Compound & Symmetry & System & Theory & Result \\
\hline
La3PtGa10 & Pmmm & - & r2SCAN & formation energy -0.74 eV/atom \\
Y2IrAuAl4 & Amm2 & - & r2SCAN & absorption of a small sphere in water (400 to 700 nm) 16 μm²/μm³; absorption of a small sphere in water (700 to 1350 nm) 5.3 μm²/μm³ \\
C28H24CoN18 & P-1 & - & r2SCAN+rVV10 & bulk over shear modulus 2.98; longitudinal sound speed 3.93 km/s; transverse sound speed 1.89 km/s; mean sound speed 2.13 km/s; Debye temperature 295 K; minimum lattice thermal conductivity 0.93 W/(m K) \\
Cs4SnGe3Cl12 & Im-3m & - & r2SCAN+rVV10 & mean Bader charge (Cs) 0.89 e; mean Bader charge (Sn) 1.35 e; mean Bader charge (Ge) 1.17 e; mean Bader charge (Cl) -0.70 e \\
NbPtCu4 & F-43m & - & r2SCAN & unscreened plasma energy of free electrons 3.70 eV; lowest plasmon 15.56 eV; sunlight absorbed by an opaque piece 41 %; daylight through a 10 nm film 17 %; mean interband ε2 from 800 to 2500 nm 40 \\
SrPd3Bi2 & C2/m & - & r2SCAN & states at the Fermi level 0.45 per eV per atom \\
Na2LiVBr6 & R3 & - & r2SCAN+U+rVV10 & nearest neighbours (V–Br) 2.55 Å; nearest neighbours (Li–Br) 2.65 Å; nearest neighbours (Na–Br) 2.86 Å \\
CsCaBr3 & I4/mcm & - & r2SCAN+rVV10 shifted to the HSE06 gap & refractive index at long wavelengths 1.74; electronic permittivity 3.03; refractive index at 589 nm 1.77; birefringence at long wavelengths 0.005; birefringence at 589 nm 0.005; Abbe number 35 \\
Hf2ZrPt & P4/mmm & - & r2SCAN & bulk modulus 132 GPa \\
Y3Mg3PdCuGa & P-6 & - & r2SCAN & formation energy -0.49 eV/atom \\
Cs2Mo5O16 & C2/c & - & r2SCAN shifted to the HSE06 gap & refractive index at 589 nm (along b) 2.10; refractive index at 589 nm (at 6° from a) 2.12; refractive index at 589 nm (nearly perpendicular to the ab plane) 2.15 \\
Y3MgAl8 & P3m1 & - & r2SCAN & plasma frequency 3.54 eV; rms Fermi velocity 4.19 ×10⁵ m/s; resistivity times mean free path 17.7 ×10⁻¹⁶ Ω m²; lowest plasma frequency 3.23 eV; highest plasma frequency 4.10 eV; resistivity times mean free path along best axis 13.6 ×10⁻¹⁶ Ω m² \\
Sc2PdPt2Zn & Ibam & - & r2SCAN & electrons per atom (filled shells, Sc 3d) 1.7; band centre from the Fermi level (filled shells, Sc 3d) -2.61 eV; electrons per atom (filled shells, Pd 4d) 9.4; band centre from the Fermi level (filled shells, Pd 4d) -2.98 eV; electrons per atom (filled shells, Pt 5d) 9.1; band centre from the Fermi level (filled shells, Pt 5d) -3.67 eV \\
Rb2Cr2SnSe6 & C2/m & - & r2SCAN+rVV10 & volume 27.2 Å³/atom \\
MgNiVO(PO4)2 & Pnma & - & r2SCAN+U & electrons per atom (filled shells, Ni 3d) 8.2; band centre from the valence band top (filled shells, Ni 3d) -3.13 eV; electrons per atom (filled shells, V 3d) 2.9; band centre from the valence band top (filled shells, V 3d) -3.42 eV; electrons per atom (filled shells, P 3p) 1.0; band centre from the valence band top (filled shells, P 3p) -6.33 eV \\
C4H4Cl6Ga2N2 & P21/c & - & r2SCAN+rVV10 & quadrupole coupling size (N) 2.86 MHz; highest NQR line (N) 2.41 MHz \\
Ag2CoPdF6 & P-1 & - & r2SCAN+U shifted to the HSE06 gap & refractive index at 589 nm (at 11° from c) 1.91; refractive index at 589 nm (at 41° from a) 1.93; refractive index at 589 nm (at 44° from b) 2.04 \\
C9H16ClNO5 & P-1 & - & r2SCAN+rVV10 & electron density of states mass 4.0 m_e; effective density of conduction states at 300 K 2e+20 per cm³; distance to the next conduction band 0.10 eV; hole mass 6.5 m_e; hole density of states mass 8.7 m_e; effective density of valence states at 300 K 6.4e+20 per cm³ \\
Tl2CdSiS4 & I-42m & - & HSE06 & calculated least direct gap 1.64 eV; calculated band gap with spin-orbit coupling 1.39 eV; calculated least direct gap with spin-orbit coupling 1.41 eV \\
V4MoSn & Cmmm & 119Sn Mössbauer spectrum & r2SCAN & isomer shift against CaSnO3 or SnO2 (Sn) 1.35 mm/s; quadrupole splitting (Sn) -0.13 mm/s; field gradient Vzz (Sn) 1.39 ×10²¹ V/m²; field gradient's asymmetry (Sn) 0.89 \\
Ag2AuZn7 & Cm & - & r2SCAN & mean Bader basin volume (Ag) 18.8 Å³; mean Bader basin volume (Au) 22.0 Å³; mean Bader basin volume (Zn) 14.0 Å³ \\
Ca3Ni2Si4 & C2/m & - & r2SCAN & plasma frequency 3.91 eV; rms Fermi velocity 5.87 ×10⁵ m/s; resistivity times mean free path 20.5 ×10⁻¹⁶ Ω m²; lowest plasma frequency 1.33 eV; highest plasma frequency 5.40 eV; resistivity times mean free path along best axis 11.4 ×10⁻¹⁶ Ω m² \\
CsBiF4 & Cmcm & - & r2SCAN with spin–orbit coupling & valence spin splitting 0.00 meV; valence spin splitting coefficient α 0.00 eV Å; conduction spin splitting 0.00 meV; conduction spin splitting coefficient α 0.00 eV Å \\
MnPd4Au2 & P1 & - & r2SCAN & net magnetic moment 0.00 μB/atom \\